Simulation summary

Crystal; Case; Theory; Remark; Vacuum-referenced highest occupied eigenvalue of the slab prior to the step [eV]; Energy of the lowest unoccupied state of the initial slab, referenced to vacuum [eV]; Highest occupied orbital energy ε_HOMO of the slab relative to E_vac (post-step, any volatile product removed) [eV]; Lowest unoccupied energy level of the slab relative to vacuum after the reaction step and removal of any gaseous product [eV]
amorphous SiO2 with a surface concentration of 1.4 free –OH sites/nm²; "etch step (*O)2SiF2 + HF(g) + H2O(g) → (*O)SiF3 + *OH + H2O(g) (HF breaking the Si-O back bond, with H2O as the proton's relay; once the site has reacted with 1 HF), reacting Si: initial d(Si-F) = 1.58, 1.58 Å, d(Si-O) = 1.59, 1.60 Å, 1.60 Å bond broken, 1.45 nm² supercell"; r2SCAN+rVV10; "one patch of a glass that a learned potential made; one site of one small amorphous model; the surface is metastable, as it has a lower form"; -8.13; -2.26; -8.13; -2.16